Compound & Symmetry & Method & Static refractive index n(0) & High-frequency dielectric constant & Real refractive index (589 nm) & Double refraction at long wavelengths & Birefringence value (Δn) at λ = 589 nm & V-number \\
\hline
BaBe2CdH8 & P-3m1 & r²SCAN shifted to the HSE06 gap & 1.84 & 3.38 & 1.89 & 0.039 & 0.041 & 24 \\